Simulation summary

## CsNa2TaS4 (space group I-42m), (100) surface, 7.2 Å film
r²SCAN results
CBM depth below vacuum: 3.0 eV